DFT results

r2SCAN run on LuHfF7 (P21) finished: magnetic moment = 0.0 μB/atom
r2SCAN run on Cr2V3Se6 (C2/m) finished: crystallographic density D_x = 5.72 g/cm^3, energy above the convex hull of competing phases = 27 meV per atom, cohesive energy = 4.23 eV per atom
PBE run on chrome carbide (Cmcm) finished: magnetic moment = 0.0 μB/atom
PBE run on ZrIrGa (P-62m) finished: incompressibility = 163 GPa